With HISS, we obtain for the (101) Ag2Cu surface (P4/nmm, no. 129) (8.2 Å film) a work function of 4.23 eV.

With DFT-PBEsol, we obtain for ilmenite-type ZnGeO3 (R-3) a lattice constant a of 4.987 Å, a lattice constant c of 13.85 Å, a density of 6.215 g/cm³, a mean distance to the nearest neighbour of 1.904 Å and a mean distance from Ge to its 6 nearest neighbours of 1.912 Å. In the lab, ZnGeO3 (R-3) shows a = 4.957, c = 13.86 Å (ilmenite type, high-pressure phase).

With rev-vdW-DF2, we obtain for the Co_Rh defect (site 2 of 2) in RhRu3 (P-6m2, no. 187) (16.7% Co) a density of states within about 0.4 eV of the Fermi level of 0.993 states/eV per atom, a spin polarisation near the Fermi level of 0.41 % and a largest spin moment on one atom of 1.090 μB.

Calculations on the (001) Cl4HgK2 surface (C2/m, no. 12) (6.9 Å film) with SCAN+rVV10 yield an ionization potential of 6.28 eV.

Calculations on BiCa2Pd3 (R-3m, no. 166) with PET-OMat-S (machine-learned potential) yield an elastic constant C44 of 16.91 GPa and a Poisson's ratio (Hill average) of 0.361.

With SOGGA, we obtain for Nb10LiGa7 (Cm) (far pair) a density of states within about 0.4 eV of the Fermi level of 0.549 states/eV per atom.

Calculations on fluorite-type In2Pt with optB88-vdW yield a density of states within about 0.4 eV of the Fermi level of 0.387 states/eV per atom.

With AM05, we obtain for the S_Se^{0} defect in CdCu2S3SeSn (Cm, no. 8) (32-atom cell) a calculated widest gap near the Fermi level of 0.382 eV and a calculated gap between filled and empty levels of 0.000 eV.

Calculations on the Sc_Y defect in InY2Zn2 (P4/mbm, no. 127) (1 in 12) with DFT-r2SCAN yield a substitution energy of 0.27 eV.

Calculations on a neutral Te vacancy in Hg2STe (I-42d) (32-atom cell) with DFT-HSE06 yield a calculated widest gap near the Fermi level of 0.912 eV and a calculated gap between filled and empty levels of 0.912 eV.

With HSE12, we obtain for the (110) surface of InGa2AlSe6 (C2/c) (8.4 Å film) a calculated smallest direct gap of 2.574 eV.

With WC, we obtain for BS3Y4 (Cmmm, no. 65) a density of states within about 0.4 eV of the Fermi level of 0.304 states/eV per atom.

Calculations on the (110) surface of BaSr2CrF8 (P-1) (10.6 Å film) with DFT-r2SCAN yield an electron affinity of 2.01 eV.

Calculations on a neutral Sc vacancy (9-fold site) in Sc2Zr2BiAs (I4mm) (30-atom cell) with DFT-PBEsol yield a density of states within about 0.4 eV of the Fermi level of 0.807 states/eV per atom.

Calculations on the B_N defect (site 2 of 3) in C3Hf5N3Ti (P3m1, no. 156) (1 in 9) with DFT-PBEsol yield a substitution energy of 2.39 eV.

With DFT-r2SCAN, we obtain for Pd2Te3 (P-3m1, no. 164) a density of states within about 0.4 eV of the Fermi level of 0.502 states/eV per atom.

With DFT (LDA), we obtain for a (11-20)-oriented film of AlInSc (about 14 Å thick) a work function of 4.42 eV.

Calculations on barium silicide (P6/mmm, no. 191) with rev-vdW-DF2 yield a density of states within about 0.4 eV of the Fermi level of 0.494 states/eV per atom.

Calculations on the (11-20) surface of Ba2MgAu (R3m) (19.0 Å film) with DFT-HSE06 yield a work function of 2.65 eV.

With DFT-r2SCAN, we obtain for the Mo_Nb defect (site 1 of 3) in C2N3Nb3V2 (P3m1, no. 156) (1 in 12) a density of states within about 0.4 eV of the Fermi level of 0.478 states/eV per atom.

With DFT-PBEsol, we obtain for Al5AsP2Sb2 (R3m, no. 160) a bulk modulus of 67 GPa.

Calculations on ordered Nb2W2.5Mo0.5 (P4/mmm, no. 123) with DFT-HSE06 yield a calculated band gap of 0.00 eV.

Calculations on the V_P^{0} defect in ordered AlP0.5As0.5 (Pca2_1, no. 29) (32-atom cell) with Hartree-Fock yield a net spin moment of the cell of 1 μB and a largest spin moment on one atom of 0.221 μB.

With DFT-r2SCAN, we obtain for Co5Ni6Pt (Pm, no. 6) a density of states within about 0.4 eV of the Fermi level of 0.991 states/eV per atom, a spin polarisation near the Fermi level of -71.04 %, a largest spin moment on one atom of 2.020 μB and an energy of mixing from NiPt and NiCo in the P2/m structure of 16.86 meV/atom.

Calculations on a (10-10)-oriented film of InRuSc (about 11 Å thick (on the ordered crystal's own axes), with Si for the outermost In) with HSE03 yield a work function of 4.14 eV.

With DFT-PBEsol, we obtain for the (10-10) Br6CrCs2Li surface (P-3m1, no. 164) (12.9 Å film) an electron affinity of 3.57 eV.

With HSEsol, we obtain for the (001) surface of TaPt2 (I4/mmm) (8.4 Å film) a work function of 5.58 eV.

Calculations on vanadium substituting for Cu (site 1 of 3) in C3Cu2S3 (P-1, no. 2) (1 in 8) with DFT (LDA) yield a density of states within about 0.4 eV of the Fermi level of 0.228 states/eV per atom, a spin polarisation near the Fermi level of 22.03 %, a net spin moment of the cell of 1.741 μB and a largest spin moment on one atom of 1.908 μB.

With DFT-r2SCAN, we obtain for the C_i^{0} defect in Ca3MgPd8 (Cm, no. 8) (36-atom cell) a largest shift of a host atom of 0.492 Å.

With DFT-PBEsol, we obtain for AgAu2In (I-4m2, no. 119) a lowest optical phonon at the zone centre (negative if imaginary) of 70.41 cm⁻¹.

With DD-r²SCANH, we obtain for the I_Na^{0} defect in Cl2INa (R-3m, no. 166) (28-atom cell) a net spin moment of the cell of 2 μB and a largest spin moment on one atom of 1.090 μB.

With DFT-r2SCAN, we obtain for CN3SiTi5 (Imm2, no. 44) (remark: doubtful: the cell and its end members may not have kept one structure) an energy of mixing from Ti5C2N3 and Ti5Si2N3 in the Immm structure of 178.7 meV/atom.